tetragonal Ga4P3Sb (space group I-42m, #121) by AM05 → volume 22.5 Å³ per atom
orthorhombic Zr2CO (space group Pmma, #51), lattice parameters set to Zr2CN values by HSE06 → density of states within about 0.2 eV of the Fermi level 0.199 states/eV per atom